Computed values

We ran r2SCAN meta-GGA on BaGa2Se3S [Ama2, No. 40] and found that its elastic shear modulus is 18 GPa and its elastic modulus is 45 GPa. We ran r2SCAN meta-GGA on Na2Mg5Al18O32F2 [C2/m, No. 12] and found that its elastic shear modulus is 65 GPa and its elastic modulus is 173 GPa. When Rb3Nb8O12 [I4/mmm, No. 139] is calculated with DFT (PBEsol), the elastic shear modulus is 63 GPa and the elastic modulus is 156 GPa. When InPaO3 [R3m] is calculated with r2SCAN+rVV10, the elastic shear modulus is 40 GPa and the elastic modulus is 106 GPa. We ran r2SCAN meta-GGA on Be2SiC2 [P6_3cm, No. 185] and found that its elastic shear modulus is 186 GPa and its elastic modulus is 430 GPa. We ran r2SCAN meta-GGA on Ba3Sr4O7 [Immm, No. 71] and found that its elastic shear modulus is 46 GPa and its elastic modulus is 116 GPa. When ZnSc4In2SnS12 [P2_1, No. 4] is calculated with r2SCAN meta-GGA, the elastic shear modulus is 15 GPa and the elastic modulus is 39 GPa. We ran r2SCAN+rVV10 on ZnIn2TiO6 [R3] and found that its elastic shear modulus is 71 GPa and its elastic modulus is 190 GPa. When CaRh2Zn3 [P6/mmm, No. 191] is calculated with DFT (PBEsol), the elastic shear modulus is 47 GPa and the elastic modulus is 124 GPa. When LaAg35 [P-6m2, No. 187] is calculated with DFT-LDA, the elastic shear modulus is 32 GPa and the elastic modulus is 87 GPa. When LaAlN2 [I-42d, No. 122] is calculated with r2SCAN meta-GGA, the elastic shear modulus is 60 GPa and the elastic modulus is 157 GPa. When Li2CaS2 [P-3m1, No. 164] is calculated with r2SCAN+rVV10, the elastic shear modulus is 39 GPa and the elastic modulus is 93 GPa. We ran r2SCAN+U+rVV10 on Y3CuO6 [P-1] and found that its elastic shear modulus is 68 GPa and its elastic modulus is 179 GPa. We ran r2SCAN meta-GGA on NaW4Si8N16 [P-6m2, No. 187] and found that its elastic shear modulus is 53 GPa and its elastic modulus is 134 GPa. We ran r2SCAN+rVV10 on HgZn6O7 [P63] and found that its elastic shear modulus is 33 GPa and its elastic modulus is 93 GPa. We ran r2SCAN+rVV10 on Hg2Cd3SeS4 [I-4m2] and found that its elastic shear modulus is 14 GPa and its elastic modulus is 38 GPa. Experimentally, TiSi2 (C49, Cmcm) has a Young's modulus of 142 GPa (film, wafer curvature). Experimentally, TiSi2 (Fddd) has a shear modulus of 115 GPa. When C49 TiSi2 is calculated with r2SCAN meta-GGA, the elastic shear modulus is 116 GPa and the elastic modulus is 270 GPa. When CaMg5Ni2O8 [I4/mmm, No. 139] is calculated with r2SCAN+U+rVV10, the elastic shear modulus is 120 GPa and the elastic modulus is 290 GPa. We ran r2SCAN meta-GGA on LiMgCuAl [I-4m2, No. 119] and found that its elastic shear modulus is 53 GPa and its elastic modulus is 128 GPa. We ran r2SCAN+rVV10 on BaTa18Mo16As4 [P4/mmm] and found that its elastic shear modulus is 75 GPa and its elastic modulus is 197 GPa. We ran r2SCAN meta-GGA on TaMnCo2 [Fm-3m] and found that its elastic shear modulus is 102 GPa and its elastic modulus is 263 GPa. We ran r2SCAN meta-GGA on Li2ThPt3 [P6/mmm] and found that its elastic shear modulus is 59 GPa and its elastic modulus is 154 GPa. We ran r2SCAN meta-GGA on Ca2MgSc2HfO8 [P2_1/c, No. 14] and found that its elastic shear modulus is 90 GPa and its elastic modulus is 226 GPa. When SrGeOSe2 [P2_12_12_1, No. 19] is calculated with r2SCAN+rVV10, the elastic shear modulus is 13 GPa and the elastic modulus is 35 GPa.